First-principles data

Calculations on adsorbed CH3C(N)NC(CH2)CH2 on Cu(111) with rev-vdW-DF2 yield a shortest C-Cu distance (adsorbate C, surface Cu) of 2.08 Å, a shortest N-Cu distance (adsorbate N, surface Cu) of 1.92 Å, a max. C-C bond length (adsorbate) of 1.50 Å and a largest C-N bond length inside the adsorbate of 1.37 Å.